First-principles data

Compound, Space group, System, Theory, Remark, Energy of substitution [eV]
Al8Sc3La, "Cm, monoclinic", "titanium substituting for scandium (next to 12 Al, 3 La and 1 Sc), 1-in-9 replacement", rev-vdW-DF2, doubtful: it includes the strain energy of another functional's geometry, 0.85
ordered HfSe1.5Te0.5, "Pm, monoclinic", "chlorine substituting for selenium (site 2 of 3), 1-in-12 replacement", HSE06+D3(BJ), doubtful: it includes the strain energy of another functional's geometry, -0.19
Sr2ZnGa3Al4, P-4m2, "Cd substituting for Ga (4-fold site), 1 in 12", DFT (PBEsol), -, 0.41
Zr6C5, "C2/m, monoclinic", "germanium substituting for carbon (site 1 of 3), 1-in-15 replacement", DFT-LDA, doubtful: it includes the strain energy of another functional's geometry, 2.54
NiRh2YSi2, "Imma, orthorhombic", "gold substituting for nickel, 1-in-6 replacement", r2SCAN-L, doubtful: it includes the strain energy of another functional's geometry, 1.44
V5S4, "I4/m, tetragonal", "palladium substituting for vanadium (7-fold site), 1-in-15 replacement", DFT (PBEsol), -, 1.78
AlGa2As3, "C2, monoclinic", "germanium substituting for arsenic (site 2 of 3), 1-in-24 replacement", r2SCAN meta-GGA, doubtful, 1.59
gadolinium indate, "P63cm, hexagonal", "zirconium substituting for indium, 1-in-6 replacement", HSE06 hybrid DFT, doubtful: it includes the strain energy of another functional's geometry, -4.00
AlZnCa, "C2/m, monoclinic", "cadmium substituting for zinc, 1-in-12 replacement", HSE06 hybrid DFT, -, 0.03
tungsten diarsenide, "C2/m, monoclinic", "gallium substituting for tungsten, 1-in-12 replacement", HSE06 hybrid DFT, doubtful: it includes the strain energy of another functional's geometry, 1.68
Ta3Al, Pm-3n, "Zr substituting for Ta, 1 in 24", SCAN+rVV10, doubtful: it includes the strain energy of another functional's geometry, 0.20
Al2Na2SSe3, "C2, monoclinic", "bromine substituting for sulfur, 1-in-6 replacement", rev-vdW-DF2, doubtful: it includes the strain energy of another functional's geometry, 1.88
Ni2ZrHfGe4, "P4mm, tetragonal", "yttrium substituting for zirconium, 1-in-4 replacement", DFT (PBEsol), -, 0.14
Sn2CuPd9, "P4/mmm, tetragonal", "indium substituting for palladium (site 1 of 4), 1-in-18 replacement", r2SCAN meta-GGA, -, -1.84
magnesium tetraphosphide, "P-1, triclinic", "tellurium substituting for phosphorus (4-fold site), 1-in-24 replacement", DFT-LDA, doubtful: it includes the strain energy of another functional's geometry, 1.18
Heusler AlCu2Ti, -, "chromium substituting for copper, 1-in-16 replacement", r2SCAN meta-GGA, -, 0.76